First-principles data

With AM05, we obtain for Al4GeHfO10 (No. 38) a calculated bandgap of 4.20 eV.

With HSE06, we obtain for Al4CuLa2Pd (No. 38) a calculated bandgap of 0.00 eV.

With HSE06, we obtain for CdCsCuSe2 (No. 67) a calculated bandgap of 2.70 eV.

With AM05, we obtain for HfO4V (No. 109) a calculated bandgap of 0.00 eV.

With r2SCAN, we obtain for ordered Sn0.5Si0.5O2 (No. 82) (at 5 GPa) a calculated bandgap of 3.52 eV.

With LC-ωPBE+SOC, we obtain for cubic O3Y2 (No. 206) a calculated bandgap of 10.96 eV. As measured, O3Y2 (Ia-3) has a band gap of 5.6 eV (approximate).

With LC-ωPBE, we obtain for AlBN2 (No. 31) a calculated bandgap of 11.10 eV.

With r²SCAN+D3(BJ), we obtain for As2SSe2 (No. 166) (-0.75% biaxial strain in the (0001) plane) a calculated bandgap of 0.68 eV. As measured, unstrained As2SSe2 (amorphous) has an optical gap of 1.62 eV (298 K, photon energy where absorption coefficient is about 8 cm-1, optical transmission).

Calculations on Bi2Ca3Se6 (No. 166) with HSE06 yield a calculated bandgap of 1.51 eV.

With HSE12s, we obtain for Ag2CdSnSTe3 (Cm) a calculated bandgap of 0.72 eV.

Calculations on Al2INaS3 (No. 8) (-1.5% biaxial strain in the (001) plane) with HSE06 yield a calculated bandgap of 3.44 eV.

With HSE12s, we obtain for C4HfSiTi6 (No. 187) (on the lattice of Ti6AlSiC4) a calculated bandgap of 0.00 eV.